DFT results

c-indium oxide, defect pair of a missing In atom and a Ti dopant on an In site, defect charge -1, S = 1/2, In positions (6 × O, d$_{avg}$ = 2.18 Å) and (6 × O, d$_{avg}$ = 2.19 Å), ~C1 point symmetry; PBEsol on HSE06 geometries (remark: this charge is never the stable one); sum of In atomic spin populations: -0.02 electrons; sum of O atomic spin populations: 1.02 electrons; sum of Ti atomic spin populations: 0.00 electrons